First-principles data

At the HSE level, Al7PSb6 (I-4m2) shows a volume of 27.9 Å^3/atom.
At the GGA-PBEsol level, Ti2In (Cmcm) shows a volume of 17.9 Å^3/atom.